First-principles data

We ran GGA-PBEsol on P replacing O (site 1 of 2) in Mg$_2$ScNbO$_6$ (magnesium scandium niobium oxide) in R3 (1/24 substitution) and found that its calculated gap between filled and empty levels is 0.647 eV.

When In replacing Sr in double perovskite Sr$_2$AlTaO$_6$ (1/8 substitution) is calculated with DD-r2SCANH, the calculated gap between filled and empty levels is 2.204 eV, the net spin moment of the cell is 1 μB and the largest spin moment on one atom is 0.513 μB.

We ran HSE on Ga substituting for Pb (site 2 of 4) in Pb4Cd2Se3Te3 in Cm (1 in 12) and found that its calculated gap between filled and empty levels is 0.000 eV.

We ran LDA on Pd replacing Te (3-fold site) in GeAs$_2$Te$_4$ in R$\bar{3}$m (1/16 substitution) and found that its calculated gap between filled and empty levels is 0.000 eV.